TmMn6Si6 [P6/mmm, No. 191] by r²SCAN -> shear modulus 124 GPa, Young's modulus 295 GPa
Ni4Ga3Ge [R3] by r²SCAN -> shear modulus 75 GPa, Young's modulus 196 GPa
Fe3Rh [P4/mmm] by r²SCAN -> shear modulus 98 GPa, Young's modulus 254 GPa
Cd3BeO4 [Pmn2_1, No. 31] by r²SCAN -> shear modulus 31 GPa, Young's modulus 86 GPa
La2CuBi4 [P-4m2, No. 115] by r²SCAN -> shear modulus 31 GPa, Young's modulus 78 GPa
TaWMo [Fmm2, No. 42] by r²SCAN -> shear modulus 106 GPa, Young's modulus 280 GPa
Ga3AlSb4 [P-43m, No. 215] by r2SCAN+rVV10 -> shear modulus 34 GPa, Young's modulus 85 GPa
Y4In4O11 [P1, No. 1] by r2SCAN+rVV10 -> shear modulus 61 GPa, Young's modulus 161 GPa
KEuIrH6 [F-43m] by r²SCAN -> shear modulus 21 GPa, Young's modulus 54 GPa
MgBe2Te3 [Cc, No. 9] by r²SCAN -> shear modulus 27 GPa, Young's modulus 69 GPa
LiY3Te4 [I4/mmm, No. 139] by PBEsol -> shear modulus 31 GPa, Young's modulus 79 GPa
Mg2GeO4 [C2/m] by r²SCAN -> shear modulus 57 GPa, Young's modulus 153 GPa [measured: Mg2GeO4 (spinel, Fd-3m): shear modulus = 110 GPa (single crystal, 298 K)]
Ca6HfS8 [Fm-3m, No. 225] by r²SCAN -> shear modulus 38 GPa, Young's modulus 92 GPa
Sc3Pt4In [Pmma] by r²SCAN -> shear modulus 39 GPa, Young's modulus 107 GPa
MgNiIr [Imma] by r²SCAN -> shear modulus 77 GPa, Young's modulus 202 GPa
Li6Si2O7 (hexalithium disilicate) [P-42_1m, No. 113] by r²SCAN -> shear modulus 61 GPa, Young's modulus 148 GPa